Calculated properties

rhodium metal (space group No. 225), random substitution of rhodium by zirconium, 5.8 per 100 lattice sites, atoms at rest, averaged over directions by r²SCAN + Kubo-Greenwood on PBEsol geometries => electrical resistivity in the T → 0 limit 17.4 μΩ-cm, residual resistivity per unit defect concentration 3.0 μΩ cm per % of sites
pristine (110) surface of rutile TiO2, ordered monolayer of the phosphonic acid C11H26NO3P (R-PO(OH)2 → RPO3H* + H*, R = 11-aminoundecyl, H* on a surface anion) by BEEF-vdW on rev-vdW-DF2 geometries (remark: not checked against measurements; sensitive to the slab's thickness; a small difference, which magnifies errors; at one density or more, protons moved, so the layer isn't quite the equation's product) => differential reaction energy per molecule from 2.61 to 3.49 molecules/nm² (negative = favorable) -2.0 eV
amorphous InGaZnO_x (In/Ga/Zn molar ratio 3/1/2), O atom (neighbours In at 2.05 Å (which has 5 O), In at 2.09 Å (6 O), In at 2.13 Å (6 O); 2.41 Å from the defect) at interstitial H (charge -1; as H on metal; nearest metals Zn at 1.7 Å, In at 1.9 Å, In at 2.2 Å, In at 2.8 Å and In at 3.2 Å) by HSE06 ΔSCF on r²SCAN geometries (remark: not checked against measurements; a learned potential made the glass; usually not the lowest form at this charge; without the cell's charged background, about 0.2 eV higher per unit of positive charge) => O 1s core-level binding energy shift relative to the O average in the defect-free film -0.53 eV
fluorinated wurtzite ZnO(10-10), with 11.9 F per nm², Mo atom (bonded to 6 F, and to O of the surface) of intact adsorbed MoF6, coverage 0.75 per nm² by r²SCAN ΔSCF on r²SCAN+rVV10 geometries (remark: its lab check passed, but had no case like this; the surface is metastable, as it has a lower form; partly dissociated, with a bond stretched by over 18%; its calibration, in a metal, may not carry over; at best metastable, as a reacted form is lower; a bond of the surface opens; less sure, as electrons probably drifted into a level that the hole pulls down; functionals disagree widely; less sure for a transition metal in a compound) => Mo 3d5/2 core-level binding energy (CLBE, from the surface's pre-adsorption vacuum level, aligned to one measured peak) 241.10 eV
amorphous GaZnO_x (Ga/Zn = 1/1), Ga atom (bonded to 4 O at 1.82 to 1.89 Å), defect-free, quenched sample 5 by LAK on r²SCAN geometries (remark: such values missed their lab check; a learned potential made the glass) => nuclear quadrupole coupling constant C_Q of ⁷¹Ga 14.5 MHz
amorphous In-Ga oxide (In:Ga = 1:2), Ga atom (bonded to 4 O at 1.84 to 1.90 Å) (the higher in coupling of 2 such), defect-free, quenched sample 4 by LAK on r²SCAN geometries (remark: such values missed their lab check; a learned potential made the glass) => nuclear quadrupole coupling constant C_Q of ⁷¹Ga 17.3 MHz
amorphous InZnO_x (In/Zn = 1/3), Zn atom (bonded to 4 O; to 5 O without the defect; 1.96 Å from the defect) at an O vacancy holding one H (charge -1; as H on metal; the missing O was bonded to 1 In and 3 Zn; nearest metals In at 1.7 Å, Zn at 1.9 Å, Zn at 2.0 Å, Zn at 2.2 Å and Zn at 3.1 Å) by LAK on r²SCAN geometries (remark: such values missed their lab check; a learned potential made the glass; it may ionize in a larger cell; metals trap two of the electrons, and in HSE06 such forms are almost never as stable as charge +1) => nuclear quadrupole coupling constant C_Q of ⁶⁷Zn -17.5 MHz
tungsten (space group No. 229), random substitution of tungsten by germanium, 3.0 per 100 lattice sites, atoms at rest, averaged over directions by r²SCAN + Kubo-Greenwood on PBEsol geometries (remark: spin-orbit coupling, which is left out, would probably raise it) => electrical resistivity in the T → 0 limit 30.3 μΩ-cm, residual resistivity per unit defect concentration 10 μΩ cm per % of sites
surface reaction MoOCl4_ads → MoCl4_ads + O_ads on Mo(110) with 10.7 × 10¹⁴ cm⁻² of preadsorbed CO, 1.12 nm² cell by harmonic transition-state theory on optB88-vdW//rev-vdW-DF2 (remark: the same calculation in rev-vdW-DF2 missed its lab check on clean surfaces' barriers; the layer rearranges into a higher form than its reference, and a lower one may exist; any barrier to entering the layer is left out; only an estimate, as no saddle converged) => log10 of the reactive sticking probability at 300 °C, assuming no blocking by the layer -4.3
amorphous GeO2, one N2 molecule, at one cell's bottleneck, in a ring of 7 Ge and 7 O atoms, centred 2.2 Å from the nearest atom of the undisturbed glass, closest contact N to O 2.55 Å by PBE0-D3(BJ) on r²SCAN+rVV10 geometries (remark: not checked against measurements; a learned potential made the glass) => bottleneck energy of the easiest permeation path through the glass, relative to the permeant in vacuum 0.72 eV, diffusion energy barrier ΔE_diff (top of the easiest pathway through the glass, with the lowest-energy site as zero) 0.93 eV
fluorinated β-Ga2O3(010) (terminal F 2.9 nm⁻², bridging F 8.7 nm⁻²), surface Ga atom (bonded to 3 F and 3 O; 1.5 Å below the adsorbate-free surface's top heavy atom) beside reacted HfCl4 (split into Cl3Hf (on F and Ga) and Cl (on Ga)), coverage 0.73 per nm² by r²SCAN ΔSCF on r²SCAN+rVV10 geometries (remark: its lab check passed, but had no case like this; the surface is metastable, as it has a lower form; other products may be lower) => Ga 2p3/2 CLS relative to the substrate component -0.21 eV, Ga 2p3/2 initial-state shift vs. the substrate line -0.73 eV, Ga 2p3/2 XPS shift due to final-state effects, measured from the substrate's own peak 0.52 eV
monoclinic zirconium dioxide, nickel on the zirconium site, charge 0, spin 1, about C1 symmetry, nucleus: Zr with 7 O at 2.05 to 2.28 Å, 3.87 Å from the atom with the most spin by HSE06 (remark: a lower, rearranged state exists) => Voronoi spin population of the atom -0.011 electrons, s-projected spin magnetization within the atom's PAW sphere -0.002 electrons, PAW-sphere p spin population of the atom -0.001 electrons, d-orbital spin population in the atom's PAW sphere -0.008 electrons
amorphous InGaO_x (In/Ga = 1/5), O atom (bonded to 3 Ga at 1.82 to 2.00 Å), defect-free, quenched sample 4 by LAK on r²SCAN geometries (remark: such values missed their lab check; a learned potential made the glass) => nuclear quadrupole coupling constant C_Q of ¹⁷O 4.47 MHz
amorphous InZnO_x (In/Zn = 5/1), O atom (bonded to 4 In at 2.10 to 2.29 Å), defect-free, quenched sample 6 by LAK on r²SCAN geometries (remark: such values missed their lab check; a learned potential made the glass) => nuclear quadrupole coupling constant C_Q of ¹⁷O 1.81 MHz
fluorinated bixbyite In2O3(111), with 3.4 bridging F per nm², recoil ejection of InF from the surface, kick along the outward normal to the group InF as a whole with ligands that it shared with its neighbours, which has 3 In-O, 2 In-F and 2 F-In bonds to the surface and whose In lies 1.50 Å below the highest atom, 1.78 nm² cell at 0 K, one trajectory after a recoil of 12.94 eV by r²SCAN molecular dynamics => potential energy change at 139.3 fs 9.75 eV, potential energy change at 178.28 fs 9.83 eV, potential energy change at 226.28 fs 10.58 eV, potential energy change at 289.28 fs 10.38 eV
the aqueous oxidation of the Si-H bond of SiH(GeH3)2-H (a cluster model of SiGe) by H2O2 with HF, 3 further explicit waters, etchant at 1 mol/L, its parts already together, multistep oxidation by ωB97M-V/C-PCM//B3LYP-D4 (remark: this method missed its lab check; the change with temperature is unreliable) => lg(k/s⁻¹) per bond from Eyring theory at 80 °C and c(preassociated etchant) = 1 mol/L -10.1
the gas-phase ligand exchange Ni(CH2CHCH2)2 + GeH4 → NiH(CH2CHCH2) + GeH3CH2CHCH2 by PBE0-D3(BJ)//ωB97X-D3(BJ) (remark: not checked against measurements) => reaction enthalpy ΔH_r (298 K) 153.6 kJ/mol
N at the Σ5 symmetric tilt grain boundary on the (310) plane with [001] tilt axis in fcc Au, one solute atom per 0.54 nm² by PBEsol (remark: only its sign in r2SCAN was checked against measurements) => free-surface minus interface segregation energy per solute atom (Rice-Wang, negative = embrittling), with the most stable site on either fracture surface -0.83 eV
bare GaN(10-10) surface, ordered monolayer of the phosphonic acid C18H39O3P (R-PO(OH)2 → RPO3H* + H*, R = octadecyl, H* on a surface anion), 3.04 molecules per nm², 1 per cell by rev-vdW-DF2 (remark: this kind of calculation missed its lab check; such tilts were far too large; protons moved, so the layer isn't quite the equation's product) => polar angle of the tail axis measured from the substrate normal 58 °
the product complex of the gas-phase ligand exchange Rh(C2H4)2(acac) + SiH2Cl2 → Rh(C2H4)2Cl + SiH2ClOC(CH3)(CHC(CH3)(O)), singlet; acac: acetylacetonate by ωB97X-D3(BJ) => ΔS(298 K, 1 bar) relative to separated reactants -167.5 J/(mol K), additional inter-reactant Rh–Cl bond distance 2.45 Å, MBO of the extra Rh–Cl bond between the two reactants 0.43, Hirshfeld charge of the first reactant fragment 0.27 e
reaction Pt(CH3)2(CO)2* → Pt(CH2)(CH3)(CO)2* + H* on Si-terminated PtSi(011) (axes b < a < c) precovered with 2.5 H per nm², 1.58 nm² cell by harmonic transition-state theory on rev-vdW-DF2 (remark: this method missed its lab check on clean surfaces' barriers; may be too fast, as any rise to the separated fragments isn't counted) => log10 of the reactive sticking probability at 300 °C, assuming no blocking by the layer -4.5
one CH4 molecule on free-standing monolayer h-BN with a ten-atom hole (two fused rings) whose 8 rim atoms each carry one H, the relaxed defect's two sides differ, and one is called the upper by HSE06-D3(BJ) on r²SCAN+rVV10 geometries (remark: r2SCAN+rVV10 missed its lab check on the few such cases measured; partly strain, at r2SCAN+rVV10's lattice constant) => barrier to pass through the sheet from its deepest physisorption well 0.58 eV
amorphous InGaZnO_x (In/Ga/Zn molar ratio 10/1/1), In atom (bonded to 5 O; 3.17 Å from the defect) at an O vacancy (charge +2; the missing O was bonded to 2 In and 1 Zn; nearest metals Zn at 1.9 Å, In at 2.2 Å, In at 2.3 Å, In at 3.2 Å and In at 3.5 Å) by LAK on r²SCAN geometries (remark: such values missed their lab check, which had only other elements; a learned potential made the glass) => nuclear quadrupole interaction constant C_Q(¹¹⁵In) 178 MHz
bare (0001)-oriented cobalt surface, O atom (bonded to 3 Co of the surface; one of 2 alike) of the adsorbed product of the step O2 → O* + O* (O2 dissociates at its O-O bond), coverage 1.19 per nm² by PBEsol ΔSCF on r²SCAN+rVV10 geometries (remark: the product may have lower forms) => O 1s BE (vs. E_F, one-point calibration to experiment) 529.63 eV
aqueous conversion of [Cu(C6H6NO6)(H2O)2]⁻ (octahedral, doublet, ligand bound by 1 amine N and 3 carboxyl O) to [Cu(C6H6NO6)(H2O)]⁻ (trigonal bipyramidal, doublet, ligand bound by 1 amine N and 3 carboxyl O), balanced by liquid water; ligand, in any protonation state: nitrilotriacetate by ωB97M-V/SMD//B3LYP-D4 with 12 explicit outer waters and a learned potential's vibrations (remark: not checked against measurements; unsure by about 10 kJ/mol) => standard Gibbs free energy change at 25 °C 14.0 kJ/mol
single Ag adatom at a close-packed step of V(110) by RPBE => adsorption energy difference between the foot of the step and the terrace (step minus terrace, negative if the step is favored) -0.143 eV
titanium monosilicide (space group No. 62), cleavage along the (001) plane, FeB-type structure, axes b < c < a, cut between atomic planes 1.28 Å apart, with Ti outermost on both sides by r2SCAN => rigid-body separation energy E_sep at a crack opening of 0.15 Å 0.145 J/m^2, rigid-body separation energy E_sep at a crack opening of 0.3 Å 0.498 J/m^2, rigid-body separation energy E_sep at a crack opening of 0.45 Å 0.958 J/m^2, rigid-body separation energy E_sep at a crack opening of 0.54 Å 1.255 J/m^2, rigid-body separation energy E_sep at a crack opening of 0.6 Å 1.453 J/m^2, rigid-body separation energy E_sep at a crack opening of 0.8 Å 2.083 J/m^2
θ-aluminum oxide, migration of the nickel interstitial, path: the lowest for long-range travel along one line, charge 0 by r2SCAN (remark: not checked against measurements) => minimum eigenvalue of ΔP_ij = P_ij(saddle) − ⟨P_ij(ground state)⟩, averaged over orientations, P being the elastic dipole tensor (positive for expansion) -3.8 eV, second-largest eigenvalue of the migration dipole tensor P_sad − ⟨P_gs⟩, ground state averaged over its orientations, positive sign for dilation -1.4 eV, highest principal value of the activation elastic dipole tensor (saddle point minus orientation-averaged ground state, positive for expansion) 2.1 eV
initially clean Al(110) with 4.4 Cl atoms added per nm², recoil ejection of AlCl from the surface, kick along the outward normal to the group fragment of 1 Al and 1 Cl as a whole with ligands that it shared with its neighbours, which has 7 Al-Al, 1 Al-Cl and 1 Cl-Al bonds to the surface and whose Al lies 2.12 Å below the highest atom, 0.90 nm² cell at 0 K, one trajectory after a recoil of 3.208 eV by r²SCAN molecular dynamics => magnetic moment within the fragment of 1 Al and 1 Cl's atomic spheres (at 17.05 fs) 0.00 μB, magnetic moment within the fragment of 1 Al and 1 Cl's atomic spheres (at 40.2 fs) 0.00 μB, magnetic moment within the fragment of 1 Al and 1 Cl's atomic spheres (at 64.8 fs) 0.00 μB, magnetic moment within the fragment of 1 Al and 1 Cl's atomic spheres (at 89.43 fs) 0.00 μB, magnetic moment within the fragment of 1 Al and 1 Cl's atomic spheres (at 116.7 fs) 0.00 μB, magnetic moment within the fragment of 1 Al and 1 Cl's atomic spheres (at 147.87 fs) 0.00 μB
wet-etch step in which water, helped by NH3, breaks the Si-Si bond of Si(OH)2-Si on an edge of a ten-atom silicon cluster terminated by H (cluster model of the (100) Si face), 3 further explicit waters, etchant at 1 mol/L, associative path by ωB97M-V/SMD//B3LYP-D4 (remark: this method missed its lab check) => ΔG‡ at 25 °C (maximum rise in G from the reactants or any prior minimum) 46.8 kJ/mol, log10 of the reaction rate per bond in 1/s from the Eyring equation at 25 °C with 1 M etchant 4.6, log_10 of the second-order transition-state theory rate constant per bond in M⁻¹ s⁻¹ (25 °C, dilute limit) 4.6
a-ZrSiO4, reaction Zr-O + NH3 → Zr-NH2 + H-O of one molecule with one Zr-O bond, at one 2.24 Å bond picked as typical, with the attacked Zr bonded to 6 O, and the leaving O to 1 Si and 2 Zr at angles of 106° and 129° to the bond by r²SCAN+rVV10 (remark: not checked against measurements; a learned potential made the glass; other bonds change too; the search is unsure in glasses with a metal) => energy of the molecular precursor state relative to the gas-phase molecule plus the empty glass -1.16 eV
rhodium aluminide (space group No. 221), vacancy-mediated migration of tungsten, on Rh's site, paired with a vacancy of Rh by RPBE on r²SCAN geometries (remark: not checked against measurements; activation energies built on it missed their lab check) => barrier to long-range 3D migration 3.46 eV, highest saddle-point energy for solute jumps, relative to the most stable solute–vacancy pair 3.46 eV